First-principles data

Q: What does r²SCAN give for an In atom (bonded to 5 O; to 6 O without the defect; 2.50 Å from the defect) at an O vacancy (charge 0; the missing O was bonded to 2 In, 1 Ga and 1 Zn; nearest metals Ga at 1.4 Å, Zn at 1.6 Å, In at 2.5 Å, In at 2.9 Å and Ga at 3.1 Å) in a-InGaZnO4 (low density, 5.53 g/cc) (remark: not checked against measurements; a learned potential made the glass; with the core hole its sign may differ)?
A: The initial-state indium 1s core-electron binding energy minus its mean value in the film without defects is 0.28 eV and the In 1s binding energy shift without final-state effects, relative to the same atom in the absence of the defect is 0.10 eV.